Calculated properties

Crystal	Symmetry	System	Functional	Remark	Hole mass (harmonic mean over directions) [m_e]
BrCl₂Cs	P6₃/mmc, no. 194	(0001) plane strained biaxially by +3%, remaining dimensions unchanged	TASK	doubtful	3.293
Al₃As₇Ga₄	R3, no. 146	-	r2SCAN meta-GGA	-	0.188